Calculated properties

(V_O + F) near the interface of amorphous Al2O3 with overlying orthorhombic Hf0.5Zr0.5O2(100) (depth in a-Al2O3 = 0.7 Å, relative to interface 1) was studied in HSE06 (remark: one site in one model; shallow levels aren't counted), where its stable charge across the gap of orthorhombic Hf0.5Zr0.5O2 equals 1 e.